Simulation summary

* Rb2VO3 (space group Cmcm, No. 63): r²SCAN+U (remark: without scattering by spins) r2SCAN+U phonon thermal conductivity in the a direction at 300 K from Boltzmann transport theory 1.47 W/(m K), b-axis κL at 300 K from the phonon BTE with r2SCAN+U 1.60 W/(m K), r²SCAN+U Boltzmann transport lattice thermal conductivity κ_lat along [001] at 300 K 5.84 W/(m K), largest principal value of the r2SCAN+U BTE lattice thermal conductivity tensor at 300 K 5.84 W/(m K), orientation-averaged κph at 300 K with all elements monoisotopic (Boltzmann transport, r2SCAN with a Hubbard U correction) 2.98 W/(m K)
* Y5Mo2O12 (space group C2): r²SCAN+U (remark: without scattering by spins) r2SCAN+U phonon thermal conductivity in the a direction at 300 K from Boltzmann transport theory 2.23 W/(m K), b-axis κL at 300 K from the phonon BTE with r2SCAN+U 1.74 W/(m K), r²SCAN+U Boltzmann transport lattice thermal conductivity κ_lat along [001] at 300 K 1.92 W/(m K), largest principal value of the r2SCAN+U BTE lattice thermal conductivity tensor at 300 K 2.23 W/(m K), orientation-averaged κph at 300 K with all elements monoisotopic (Boltzmann transport, r2SCAN with a Hubbard U correction) 1.96 W/(m K)
* CoTi2O2(PO4)2 (space group P21/c, No. 14): r²SCAN+U (remark: without scattering by spins) r2SCAN+U phonon thermal conductivity in the a direction at 300 K from Boltzmann transport theory 5.11 W/(m K), b-axis κL at 300 K from the phonon BTE with r2SCAN+U 4.18 W/(m K), r²SCAN+U Boltzmann transport lattice thermal conductivity κ_lat along [001] at 300 K 4.55 W/(m K), largest principal value of the r2SCAN+U BTE lattice thermal conductivity tensor at 300 K 5.53 W/(m K), orientation-averaged κph at 300 K with all elements monoisotopic (Boltzmann transport, r2SCAN with a Hubbard U correction) 4.75 W/(m K)
* Tl2Cu3(SeO3)6 (space group P-1, No. 2): r²SCAN+U (remark: without scattering by spins) r2SCAN+U phonon thermal conductivity in the a direction at 300 K from Boltzmann transport theory 1.99 W/(m K), b-axis κL at 300 K from the phonon BTE with r2SCAN+U 1.09 W/(m K), r²SCAN+U Boltzmann transport lattice thermal conductivity κ_lat along [001] at 300 K 0.99 W/(m K), largest principal value of the r2SCAN+U BTE lattice thermal conductivity tensor at 300 K 2.09 W/(m K), orientation-averaged κph at 300 K with all elements monoisotopic (Boltzmann transport, r2SCAN with a Hubbard U correction) 1.34 W/(m K)